Computed values

Compound & Symmetry & Case & Functional & Remark & Result \\
\hline
MoSi2 & I4/mmm & Na migration by the vacancy mechanism, on Si's site, paired with a vacancy of Si & DFT-r2SCAN & not checked against measurements; activation energies built on it missed their lab check & migration energy in the (001) plane 1.05 eV; E$_m$ (3D), upper bound 1.86 eV; highest transition-state energy among the impurity hops, referenced to the ground-state impurity–vacancy complex 0.24 eV \\
hexagonal NbB$_2$ (niobium diboride) & #191 & ruthenium interstitial migration & optB86b-vdW on r2SCAN geometries & not checked against measurements & migration energy in the (001) plane 3.08 eV; E$_m$ (3D), upper bound 3.42 eV; solution energy at the highest saddle point, relative to bulk Ru 9.69 eV; relative energy of the true interstitial configuration, referenced to the most stable configuration with the atom on a host site 2.98 eV; activation energy for migration as a true interstitial, with no stop on a host atom's site 0.10 eV \\
diffusion of the B interstitial or interstitialcy in bulk diamond-cubic Si & - & charge 0 & DFT-PBEsol & not checked against measurements & diffusion barrier 0.73 eV \\
adsorbed Si atom on C49 HfSi$_2$(021) with Si termination & - & ideal cut & RPBE & the same calculation in r2SCAN missed its lab check on pure metals' adatoms; another, rearranged cut of this plane is lower; this ideal face wouldn't be stable in equilibrium & migration barrier along [100] 0.31 eV; migration barrier along [100] relative to the lowest metastable state on the path 0.07 eV \\
cubic NiAl (nickel monoaluminide) & #221 & vacancy-assisted cobalt migration, on Al's site, paired with a vacancy of Al & RPBE on r2SCAN geometries & not checked against measurements; an upper bound; activation energies built on it missed their lab check & activation energy for migration in three dimensions 1.75 eV; highest transition-state energy among the impurity hops, referenced to the ground-state impurity–vacancy complex 0.93 eV \\
orthorhombic HfO$_2$ (hafnium oxide) & #29 & magnesium interstitial migration, path: the lowest for long-range travel along one line, charge +2 & DFT-r2SCAN & not checked against measurements & activation energy for migration 2.35 eV; pressure derivative of the migration barrier, dE_m/dP -1.7 Å³; ∂E$_m$/∂ε$_{biax}$ in the (001) plane, tensile strain positive 53 meV/%; strain sensitivity of the diffusion (migration) barrier, ∂E$_m$/∂ε, uniaxial stress along [100], tension positive 17 meV/% \\
rutile SnO2 & P42/mnm & F migration by the interstitial mechanism, path: the lowest for long-range travel along one line, charge +1 & DFT-HSE06 & not checked against measurements & activation energy for migration 1.92 eV \\
silicon vacancy on the silicon-terminated (110) face of YSi in the CrB structure & - & ideal cut, lowest-energy termination & DFT-PBEsol & the same calculation in r2SCAN missed its lab check on pure metals' adatoms; uses lower magnetic states in which it wasn't relaxed; this ideal face wouldn't be stable in equilibrium & migration barrier along [001] 1.00 eV; diffusion activation energy parallel to [001], including the defect formation energy, for the stoichiometric crystal at 300 °C 1.42 eV \\
cubic TiN (titanium nitride) & #225 & iron interstitial migration & PBEsol on r2SCAN geometries & not checked against measurements & activation energy for migration in three dimensions 0.75 eV; solution energy at the highest saddle point, relative to bulk Fe 7.11 eV \\
silicon adatom on the silicon-terminated (0001) face of CaSi$_2$ (R$\bar{3}$m) & - & ideal cut, lowest-energy termination & DFT-r2SCAN & this method missed its lab check on pure metals' adatoms; this ideal face wouldn't be stable in equilibrium & hopping barrier 0.99 eV; total activation energy of diffusion (E$_{form}$ + E$_{mig}$), stoichiometric crystal at 300 °C 1.15 eV \\
tetragonal TiTaN$_2$ & #141 & nickel interstitial migration, an ordered alloy & HSE06 on r2SCAN geometries & not checked against measurements; a hybrid on so coarse a k-mesh is unreliable in a metal & migration energy along [100] 0.95 eV \\
tetragonal Ta$_4$N$_3$ & #139 & V$_{\mathrm{Ta}}$-mediated Ni$_{\mathrm{Ta}}$ diffusion, an ordered alloy & optB86b-vdW on r2SCAN geometries & not checked against measurements; activation energies built on it missed their lab check & migration energy in the (001) plane 4.11 eV; E$_m$ (3D), upper bound 4.25 eV; highest transition-state energy among the impurity hops, referenced to the ground-state impurity–vacancy complex 1.10 eV \\
W adatom on W(321) (bcc) & - & ideal cut & RPBE & the same calculation in r2SCAN missed its lab check; a lower path may exist & migration barrier across [$\bar{1}$11] 2.14 eV; overall activation energy of diffusion transverse to [$\bar{1}$11] (formation and migration combined) 2.87 eV \\
extra Si atom adsorbed on the terminating Si/Zr layer of CuAl$_2$-type Zr$_2$Si(101) & - & ideal cut, lowest-energy termination & RPBE & the same calculation in r2SCAN missed its lab check on pure metals' adatoms; this ideal face wouldn't be stable in equilibrium; the path runs obliquely to this direction & migration barrier along [$\bar{1}$$\bar{1}$1] 2.43 eV; migration barrier across [$\bar{1}$$\bar{1}$1] 2.43 eV \\
cubic HfN (hafnium nitride) & #225 & sodium interstitial migration & PBEsol on r2SCAN geometries & not checked against measurements & activation energy for migration in three dimensions 1.27 eV; solution energy at the highest saddle point, relative to bulk Na 11.17 eV \\
Ge (germanium) & - & V$_{\mathrm{Ge}}$-mediated Se$_{\mathrm{Ge}}$ diffusion, path: the lowest for long-range travel, charge -2 & DFT-r2SCAN & - & activation energy for migration 1.29 eV \\
θ-TaN & P-6m2 & O migration by the vacancy mechanism, path: the lowest for long-range travel within one plane, on N's site, paired with a vacancy of N & RPBE & not checked against measurements & activation energy for migration 3.48 eV \\
cubic ZrN (zirconium nitride) & #225 & vacancy-assisted nickel migration, on Zr's site, paired with a vacancy of Zr & RPBE on r2SCAN geometries & not checked against measurements; activation energies built on it missed their lab check & activation energy for migration in three dimensions 2.43 eV; highest transition-state energy among the impurity hops, referenced to the ground-state impurity–vacancy complex 2.43 eV \\
beta-silicon nitride & - & antimony interstitial migration, path: the lowest for long-range travel along one line, charge +1 & DFT-PBEsol & not checked against measurements & activation energy for migration 0.09 eV; pressure derivative of the migration barrier, dE_m/dP -0.1 Å³; ∂E$_m$/∂ε$_{biax}$ in the (001) plane, tensile strain positive -13 meV/%; strain sensitivity of the diffusion (migration) barrier, ∂E$_m$/∂ε, uniaxial stress along [100], tension positive -4 meV/% \\
the Ru vacancy on Ru/Si-terminated Pnma Ru2Si(100) & - & ideal cut, lowest-energy termination & DFT-PBEsol & the same calculation in r2SCAN missed its lab check on pure metals' adatoms; a lower path may exist; a lower form of the defect may exist; may depend on the cell's size; this ideal face wouldn't be stable in equilibrium & migration barrier across [010] 2.97 eV; migration barrier across [010] relative to the lowest metastable state on the path 2.76 eV \\
Nb4N3 & I4/mmm & Ru migration by the interstitial mechanism & PBEsol on r2SCAN geometries & not checked against measurements & activation energy for migration in three dimensions 3.57 eV; solution energy at the highest saddle point, relative to bulk Ru 8.86 eV \\
trigonal Ta$_2$C (tantalum hemicarbide) & #164 & vacancy-assisted nickel migration, on Ta's site, paired with a vacancy of Ta & RPBE on r2SCAN geometries & not checked against measurements; activation energies built on it missed their lab check & migration energy in the (001) plane 3.21 eV; E$_m$ (3D), upper bound 4.58 eV; highest transition-state energy among the impurity hops, referenced to the ground-state impurity–vacancy complex 1.89 eV \\
diffusion of the Co self-interstitial along the coincidence interface of B20 CoSi(001) with N-terminated TiN(111) & - & matched at 6:15 surface cells, rotated by 0°, TiN strained by 1.5% and -2.4% & DFT-r2SCAN & this method missed its lab check; an idealized interface; a path might leave an antisite behind; the host has moments that may be an artifact; not relaxed in its magnetic state; may depend on the cell's width; the interface was relaxed in a higher electronic state & migration barrier along [100] 2.13 eV; migration barrier along [010] 2.13 eV; migration barrier along the easiest direction, referenced to bulk 0.73 eV; migration barrier in the easiest direction minus the bulk's, plus the segregation energy -3.82 eV \\
GaN (gallium nitride) & - & sulfur interstitial migration, path: the lowest for long-range travel within one plane, charge 0 & DFT-r2SCAN & not checked against measurements & activation energy for migration 1.21 eV \\